First-principles data

Within harmonic transition-state theory on optB88-vdW//rev-vdW-DF2, the reaction MoO2Cl2* + Al* → MoO2Cl* + AlCl* on the Mo(111) surface (remark: the same calculation in rev-vdW-DF2 missed its lab check on barriers) is found to have a log10 of the forward rate constant in site⁻¹ s⁻¹ at 200 °C and unit coverages of 7.1, a log10 of the forward rate constant in site⁻¹ s⁻¹ at 300 °C and unit coverages of 8.1, a log10 of the forward rate constant in site⁻¹ s⁻¹ at 400 °C and unit coverages of 8.8 and a log10 of the backward rate constant in site⁻¹ s⁻¹ at 300 °C and unit coverages of 4.8. the dissociation of an adsorbed C6 chain into CCCCC* and C* on the Ru(0001) surface (chain-C6: a chain of bare carbon atoms) was studied in harmonic transition-state theory on rev-vdW-DF2 (remark: this method missed its lab check on barriers), where its log₁₀ of the forward rate constant kf (s⁻¹) at 200 °C equals 1.3, its log₁₀ of the forward rate constant kf (s⁻¹) at 300 °C equals 3.3, its log₁₀ of the forward rate constant kf (s⁻¹) at 400 °C equals 4.6 and its log10 of the backward rate constant in site⁻¹ s⁻¹ at 300 °C and unit coverages equals -0.8.